InGa4AlP6 (space group P3m1) (cell parameters taken from InGa4AlAs6) was studied in r2SCAN meta-GGA, where its directional harmonic mean hole mass ⟨1/m_h*⟩⁻¹ equals 0.278 m_0.